Calculated properties

When the (1 1 0) surface plane of Pd2ZnIn (Fm-3m, #225) (8.9 Å slab) is calculated with DFT (LDA), the density of states within about 0.2 eV of the Fermi energy is 0.416 states/eV per atom.